an extra Y atom in amorphous Ni60Nb40, relaxed from the largest voids, mean over sites / RPBE on r²SCAN geometries (remark: the same calculation in r2SCAN missed its lab check; a learned potential made the glass; single hops understate the barrier to diffusion) / migration barrier of the lowest-energy single hop, relative to its starting site: 1.76 eV
molybdenum interstitial in amorphous W$_2$N, atom relaxed after insertion at the largest voids, unweighted mean over sites / PBEsol on r²SCAN geometries (remark: the same calculation in r2SCAN missed its lab check; a learned potential made the glass; some hops end in hardly any well; single hops understate the barrier to diffusion) / migration barrier of the lowest-energy single hop, relative to its starting site: 1.08 eV
platinum interstitial in amorphous Ta$_{50}$N$_{32}$O$_{18}$, atom relaxed after insertion at the largest voids, unweighted mean over sites / PBEsol on r²SCAN geometries (remark: the same calculation in r2SCAN missed its lab check; a learned potential made the glass; other atoms move most in some hops; the glass settled further at some sites; single hops understate the barrier to diffusion) / migration barrier of the lowest-energy single hop, relative to its starting site: 1.85 eV / solution energy at the transition state of the lowest-barrier hop (bulk Pt reference): 2.02 eV
indium interstitial in amorphous Ni$_{60}$Nb$_{40}$, atom relaxed after insertion at the largest voids, unweighted mean over sites / RPBE on r²SCAN geometries (remark: the same calculation in r2SCAN missed its lab check; a learned potential made the glass; single hops understate the barrier to diffusion) / migration barrier of the lowest-energy single hop, relative to its starting site: 1.35 eV
zinc interstitial in amorphous Ta$_{50}$C$_{25}$N$_{25}$, atom relaxed after insertion at the largest voids, unweighted mean over sites / PBEsol on r²SCAN geometries (remark: the same calculation in r2SCAN missed its lab check; a learned potential made the glass; single hops understate the barrier to diffusion) / migration barrier of the lowest-energy single hop, relative to its starting site: 1.54 eV / solution energy at the transition state of the lowest-barrier hop (bulk Zn reference): 2.28 eV
an extra Re atom in amorphous W2C, relaxed from the largest voids, mean over sites / RPBE on r²SCAN geometries (remark: the same calculation in r2SCAN missed its lab check; a learned potential made the glass; the glass settled further at some sites; other atoms move most in some hops; single hops understate the barrier to diffusion) / migration barrier of the lowest-energy single hop, relative to its starting site: 2.15 eV
beryllium interstitial in amorphous Ti$_{47}$N$_{33}$O$_{20}$, atom relaxed after insertion at the largest voids, unweighted mean over sites / r2SCAN (remark: this method missed its lab check; a learned potential made the glass; the glass settled further at some sites; single hops understate the barrier to diffusion) / migration barrier of the lowest-energy single hop, relative to its starting site: 0.98 eV / solution energy at the transition state of the lowest-barrier hop (bulk Be reference): 0.78 eV
palladium interstitial in amorphous Ni$_{55}$W$_{45}$, atom relaxed after insertion at the largest voids, unweighted mean over sites / r2SCAN (remark: this method missed its lab check; a learned potential made the glass; other atoms move most in some hops; single hops understate the barrier to diffusion) / migration barrier of the lowest-energy single hop, relative to its starting site: 2.29 eV
lanthanum interstitial in amorphous Ni$_{50}$Zr$_{50}$, atom relaxed after insertion at the largest voids, unweighted mean over sites / PBEsol on r²SCAN geometries (remark: the same calculation in r2SCAN missed its lab check; a learned potential made the glass; some hops end in hardly any well; other atoms move most in some hops; single hops understate the barrier to diffusion) / migration barrier of the lowest-energy single hop, relative to its starting site: 1.45 eV
potassium interstitial in amorphous Ni$_{55}$W$_{45}$, atom relaxed after insertion at the largest voids, unweighted mean over sites / r2SCAN (remark: this method missed its lab check; a learned potential made the glass; other atoms move most in some hops; single hops understate the barrier to diffusion) / migration barrier of the lowest-energy single hop, relative to its starting site: 2.05 eV
bismuth interstitial in amorphous Ru$_{80}$P$_{20}$, atom relaxed after insertion at the largest voids, unweighted mean over sites / PBEsol on r²SCAN geometries (remark: the same calculation in r2SCAN missed its lab check; a learned potential made the glass; other atoms move most in some hops; single hops understate the barrier to diffusion) / migration barrier of the lowest-energy single hop, relative to its starting site: 2.27 eV
yttrium interstitial in amorphous TaB$_2$, atom relaxed after insertion at the largest voids, unweighted mean over sites / RPBE on r²SCAN geometries (remark: the same calculation in r2SCAN missed its lab check; a learned potential made the glass; single hops understate the barrier to diffusion) / migration barrier of the lowest-energy single hop, relative to its starting site: 3.43 eV / solution energy at the transition state of the lowest-barrier hop (bulk Y reference): 4.12 eV
tin interstitial in amorphous Ni$_{55}$W$_{45}$, atom relaxed after insertion at the largest voids, unweighted mean over sites / PBEsol on r²SCAN geometries (remark: the same calculation in r2SCAN missed its lab check; a learned potential made the glass; other atoms move most in some hops; single hops understate the barrier to diffusion) / migration barrier of the lowest-energy single hop, relative to its starting site: 2.18 eV
gallium interstitial in amorphous Ni$_{55}$W$_{45}$, atom relaxed after insertion at the largest voids, unweighted mean over sites / PBEsol on r²SCAN geometries (remark: the same calculation in r2SCAN missed its lab check; a learned potential made the glass; other atoms move most in some hops; single hops understate the barrier to diffusion) / migration barrier of the lowest-energy single hop, relative to its starting site: 2.29 eV
V atom inserted into amorphous Ta$_{50}$C$_{25}$N$_{25}$, atom relaxed after insertion at the largest voids, unweighted mean over sites / r2SCAN (remark: this method missed its lab check; a learned potential made the glass; the glass settled further at some sites; single hops understate the barrier to diffusion) / migration barrier of the lowest-energy single hop, relative to its starting site: 2.42 eV
gallium interstitial in amorphous NbN, atom relaxed after insertion at the largest voids, unweighted mean over sites / r2SCAN (remark: this method missed its lab check; a learned potential made the glass; other atoms move most in some hops; single hops understate the barrier to diffusion) / migration barrier of the lowest-energy single hop, relative to its starting site: 2.09 eV
gold interstitial in amorphous Ru$_{80}$P$_{20}$, atom relaxed after insertion at the largest voids, unweighted mean over sites / PBEsol on r²SCAN geometries (remark: the same calculation in r2SCAN missed its lab check; a learned potential made the glass; other atoms move most in some hops; single hops understate the barrier to diffusion) / migration barrier of the lowest-energy single hop, relative to its starting site: 1.71 eV
lithium interstitial in amorphous Ni$_{50}$Zr$_{50}$, atom relaxed after insertion at the largest voids, unweighted mean over sites / r2SCAN (remark: this method missed its lab check; a learned potential made the glass; some hops end in hardly any well; single hops understate the barrier to diffusion) / migration barrier of the lowest-energy single hop, relative to its starting site: 0.78 eV
an extra Ga atom in amorphous Ti42Si8N50, relaxed from the largest voids, mean over sites / RPBE on r²SCAN geometries (remark: the same calculation in r2SCAN missed its lab check; a learned potential made the glass; the glass settled further at some sites; other atoms move most in some hops; single hops understate the barrier to diffusion) / migration barrier of the lowest-energy single hop, relative to its starting site: 1.91 eV / solution energy at the transition state of the lowest-barrier hop (bulk Ga reference): 2.54 eV
V atom inserted into amorphous Mo$_2$C, atom relaxed after insertion at the largest voids, unweighted mean over sites / r2SCAN (remark: this method missed its lab check; a learned potential made the glass; single hops understate the barrier to diffusion) / migration barrier of the lowest-energy single hop, relative to its starting site: 2.07 eV / solution energy at the transition state of the lowest-barrier hop (bulk V reference): 2.12 eV
V atom inserted into amorphous Ta$_4$N, atom relaxed after insertion at the largest voids, unweighted mean over sites / PBEsol on r²SCAN geometries (remark: the same calculation in r2SCAN missed its lab check; a learned potential made the glass; some hops end in hardly any well; single hops understate the barrier to diffusion) / migration barrier of the lowest-energy single hop, relative to its starting site: 1.97 eV / solution energy at the transition state of the lowest-barrier hop (bulk V reference): 1.86 eV
yttrium interstitial in amorphous TiSi, atom relaxed after insertion at the largest voids, unweighted mean over sites / RPBE on r²SCAN geometries (remark: the same calculation in r2SCAN missed its lab check; a learned potential made the glass; single hops understate the barrier to diffusion) / migration barrier of the lowest-energy single hop, relative to its starting site: 2.19 eV / solution energy at the transition state of the lowest-barrier hop (bulk Y reference): 2.25 eV
sodium interstitial in amorphous Ni$_{50}$Zr$_{50}$, atom relaxed after insertion at the largest voids, unweighted mean over sites / PBEsol on r²SCAN geometries (remark: the same calculation in r2SCAN missed its lab check; a learned potential made the glass; other atoms move most in some hops; single hops understate the barrier to diffusion) / migration barrier of the lowest-energy single hop, relative to its starting site: 1.03 eV
platinum interstitial in amorphous Ta$_{75}$Si$_{25}$, atom relaxed after insertion at the largest voids, unweighted mean over sites / PBEsol on r²SCAN geometries (remark: the same calculation in r2SCAN missed its lab check; a learned potential made the glass; single hops understate the barrier to diffusion) / migration barrier of the lowest-energy single hop, relative to its starting site: 0.91 eV / solution energy at the transition state of the lowest-barrier hop (bulk Pt reference): 0.79 eV
an extra P atom in amorphous Ni50Zr50, relaxed from the largest voids, mean over sites / r2SCAN (remark: this method missed its lab check; a learned potential made the glass; single hops understate the barrier to diffusion) / migration barrier of the lowest-energy single hop, relative to its starting site: 0.90 eV
lithium interstitial in amorphous W$_{39}$Si$_{23}$N$_{38}$, atom relaxed after insertion at the largest voids, unweighted mean over sites / RPBE on r²SCAN geometries (remark: the same calculation in r2SCAN missed its lab check; a learned potential made the glass; the glass settled further at some sites; single hops understate the barrier to diffusion) / migration barrier of the lowest-energy single hop, relative to its starting site: 0.69 eV / solution energy at the transition state of the lowest-barrier hop (bulk Li reference): -0.43 eV
an extra B atom in amorphous Ru80P20, relaxed from the largest voids, mean over sites / r2SCAN (remark: this method missed its lab check; a learned potential made the glass; some hops end in hardly any well; single hops understate the barrier to diffusion) / migration barrier of the lowest-energy single hop, relative to its starting site: 1.00 eV
palladium interstitial in amorphous WSi$_2$, atom relaxed after insertion at the largest voids, unweighted mean over sites / RPBE on r²SCAN geometries (remark: the same calculation in r2SCAN missed its lab check; a learned potential made the glass; other atoms move most in some hops; single hops understate the barrier to diffusion) / migration barrier of the lowest-energy single hop, relative to its starting site: 0.83 eV / solution energy at the transition state of the lowest-barrier hop (bulk Pd reference): -0.15 eV
yttrium interstitial in amorphous W$_{39}$Si$_{23}$N$_{38}$, atom relaxed after insertion at the largest voids, unweighted mean over sites / PBEsol on r²SCAN geometries (remark: the same calculation in r2SCAN missed its lab check; a learned potential made the glass; a lower path may be missing; the glass settled further at some sites; single hops understate the barrier to diffusion) / migration barrier of the lowest-energy single hop, relative to its starting site: 2.56 eV